Computed values

AgNa2SbO4 (#13)
functional: GGA-PBEsol
volume: 13.0 Å³/atom